DFT results

| Crystal | Space group | System | Theory | Heat of solution of Si [eV] | Heat of solution of Si at saturation [eV] | Change of volume by one atom of Si [Å³] |
|---|---|---|---|---|---|---|
| Co7Pt | Fm-3m | dilute Si solute | r²SCAN | -0.59 | 0.78 | -0.2 |
| hexagonal MgZr₆Sn | P6̄m2 | dilute Si solute | r²SCAN | -1.41 | 1.31 | -10.5 |